{"compound": "orthorhombic CdS2O7", "space_group": "P212121", "method": "r2SCAN", "formation energy per atom [eV atom⁻¹]": -1.4}
{"compound": "tetragonal MnAgF4", "space_group": "I41md", "method": "PBE", "formation energy per atom [eV atom⁻¹]": -1.9}
{"compound": "orthorhombic Pt3Ti8B6", "space_group": "Cmmm", "method": "r2SCAN", "formation energy per atom [eV atom⁻¹]": -0.9}
{"compound": "W7Os3B2C6", "space_group": "P-6m2", "method": "r2SCAN", "formation energy per atom [eV atom⁻¹]": -0.2}